Calculated properties

formula	symmetry	system	functional	lowest q = 0 optical phonon frequency ν_opt (minus sign if imaginary) [cm^-1]
SrMgAgSn2	No. 119	under uniaxial strain of +1.5% in the [001] direction	HSE03	44.92